DFT results

WCo3, (100)-oriented film, approximately 8 Å in thickness, {0001}-oriented in the parent hexagonal frame, iridium in place of the outermost cobalt | r2SCAN (remark: doubtful) | work function: 5.33 eV
TaRu3Co2Al4 (010) in Amm2, #38, t_film = 6.3 Å | HSE06 (remark: doubtful) | magnetic moment: 0.24 μB/atom
Au6Cu7 in R-3m, #166 | EAM (force field) | volume: 13.8 Å³/atom
ZrTa8Nb2 (001) in C2/m, #12, t_film = 14.3 Å | r2SCAN+D3(BJ)+SOC | density of states within about 0.2 eV of the Fermi level: 1.191 states/eV per atom
Sc3Ru3BP2 (10-10) in P-62m, #189, t_film = 22.6 Å | r2SCAN | density of states within about 0.2 eV of the Fermi level: 0.319 states/eV per atom
Ca3Ta3WN7Cl in Cm, #8, pair in the close arrangement | PET-OMat-S (machine-learned potential) (remark: doubtful: the cells may differ in a second way, such as a distortion that only some of them made, so their differences needn't come from the stated change) | interaction energy of the pair (negative for attraction): -2.748 eV
Y2RuFeSi2 in P-4m2, #115, lead substituting for silicon (Pb_{Si}), site fraction 1/8 | HSE06 | substitution energy: 2.00 eV
BaSr2PbO5 in P-42m, #111 | HSE06 | volume: 19.4 Å³/atom
TaCo2Ni, (0001)-oriented film, thickness t ≈ 12 Å (ordered-cell indices), Ir substitution at the outermost Co sites | HSE06 (remark: doubtful) | work function: 5.54 eV
YAuSi in P-6m2, (11-20) surface, 6.4 Å film | r2SCAN+SOC | density of states within about 0.2 eV of the Fermi level: 0.562 states/eV per atom
IrNi5 in P-62m, (10-10) surface, 11.3 Å film | LDA | work function: 4.78 eV
CsVI3 in P6_3/mmc, #194, neutral vanadium self-interstitial, periodic cell with 30 atoms | HSE06 (remark: not the ground state) | calculated widest gap near the Fermi level: 1.779 eV | calculated gap between filled and empty levels: 1.779 eV | net spin moment of the cell: 17 μB